Calculated properties

| Compound | Symmetry | Functional | Remark | ω_max(Γ) [cm^-1] |
|---|---|---|---|---|
| ZrPt2S2Se4 | Cm | PET-MAD-S 1.6+D3(BJ) (machine-learned potential) | without LO-TO splitting | 316 |
| C2Nb2Zr | #71 | GGA-PBEsol | without LO-TO splitting | 628 |